Calculated properties

Compound; Symmetry; System; Functional; Remark; Result
zincite (zinc(II) oxide); -; V_{Zn}–V_{O} complex, in its lowest form at each charge; DFT-HSE06; "a charge isn't stable at this strain; not checked against measurements"; Fermi level above E_V at which the stable charge state changes between +2 and +1, with -2% biaxial strain in the (001) plane -0.078 eV
monoclinic HfO2(-111) hydroxylated to 2.3 bridged and 2.3 terminal OH groups/nm²; -; "C atom (in C9H17HfN2O3; bonded to H, 2 C and Hf; C-C 1.42 to 1.52 Å, C-Hf 2.43 Å; one of 2 alike) of the adsorbed product of the step O-Hf(C5H5)(NMe2)2* + O3 → O-Hf(NMe2)2(C5H5O3)* (earlier: HfCp(NMe2)3 binds at O-H and loses NMe2 as HNMe2), coverage 0.76 per nm²"; HSE06 ΔSCF on r²SCAN+rVV10 geometries; "its lab check passed, but had no case like this; the product may have lower forms"; E_B(C 1s) (adsorbate-free surface E_vac = 0, calibrated to one experimental line) 288.85 eV
barium magnesium germanide (BaMg2Ge2); I4/mmm; r2SCAN structure; DFT-HSE06; -; "G/A (ballistic) across (001) 0.101 ×10¹⁵ S/m²; G/A (ballistic) across (100) 0.103 ×10¹⁵ S/m²; G/A (ballistic) across (110) 0.109 ×10¹⁵ S/m²; G/A (ballistic) across (101) 0.105 ×10¹⁵ S/m²; G/A (ballistic) across (111) 0.109 ×10¹⁵ S/m²"
aqueous-phase attack of the H2F3⁻ ion that cleaves the Si–N bond of Si(NHSiH3)2(OH)-NHSiH3 (a cluster representing silicon nitride); -; 3 further explicit waters, etchant at 1 mol/L, associative path; r²SCAN-D4/SMD//B3LYP-D4; this method missed its lab check; "Gibbs energy change ΔG for forming the prereaction complex from the separated reactants at 25 °C 9.1 kJ mol⁻¹; Gibbs free energy change at 25 °C from the separated reactants to transition state 1 (Si-F bond-forming step) 35.8 kJ mol⁻¹; Gibbs free energy of the intermediate (adduct) relative to the separated reactants at 25 °C -2.6 kJ mol⁻¹; Gibbs free energy of the product complex relative to the separated reactants at 25 °C -54.1 kJ mol⁻¹"